| crystal | symmetry | functional | remark | result |
|---|---|---|---|---|
| RbRhSe2 | No. 160 | DFT-PBEsol | - | directionally averaged hole effective mass (harmonic mean) 1.200 m₀; shear modulus (VRH average) 29.74 GPa; Young's modulus (Voigt–Reuss–Hill average) 76.21 GPa; elastic constant C11 112.3 GPa; elastic constant C12 44.46 GPa |
| Ba4SeSH4 | Cmmm | DFT-r2SCAN | doubtful | directionally averaged hole effective mass (harmonic mean) 2.094 m₀ |
| Rb2InBiI6 | No. 146 | DFT-PBEsol | - | directionally averaged hole effective mass (harmonic mean) 0.110 m₀; shear modulus (VRH average) 4.32 GPa; Young's modulus (Voigt–Reuss–Hill average) 11.69 GPa; elastic constant C11 20.81 GPa; elastic constant C12 12.35 GPa |
| Mg3BeP2N6 | No. 1 | DFT-r2SCAN | - | directionally averaged hole effective mass (harmonic mean) 1.259 m₀; shear modulus (VRH average) 104.7 GPa; Young's modulus (Voigt–Reuss–Hill average) 262.8 GPa; frequency of the highest optical mode at Γ in the computed cell 1068 1/cm; mixing enthalpy with respect to Cmc21 Mg2PN3 and Cmc21 Be2PN3 39.33 meV per atom; Poisson's ratio (Voigt–Reuss–Hill average) 0.255 |
| Mg4As2O | No. 139 | MS-PBEl | doubtful | directionally averaged hole effective mass (harmonic mean) 0.371 m₀ |
| ordered In0.125Ga0.625Al0.25As | No. 160 | HLE16 | - | directionally averaged hole effective mass (harmonic mean) 0.238 m₀ |
| Ba2HFCl2 | No. 115 | vdW-DF2 | doubtful | directionally averaged hole effective mass (harmonic mean) 4.285 m₀ |
| SrAl2O4 | Ama2 | DFT-r2SCAN | doubtful | directionally averaged hole effective mass (harmonic mean) 1.947 m₀ |
| BeMn3Te4 | No. 8 | DFT-HSE06 | - | directionally averaged hole effective mass (harmonic mean) 0.661 m₀; largest single-site spin moment (m_max) 4.583 μB |
| NiC2N2Se2 | No. 12 | mBJ | - | directionally averaged hole effective mass (harmonic mean) 0.814 m₀; largest single-site spin moment (m_max) 1.593 μB |
| ZnTl2Se4 | No. 121 | r2SCAN+rVV10 | - | directionally averaged hole effective mass (harmonic mean) 0.128 m₀ |
| TaIrSi | No. 216 | rev-vdW-DF2 | - | directionally averaged hole effective mass (harmonic mean) 0.686 m₀ |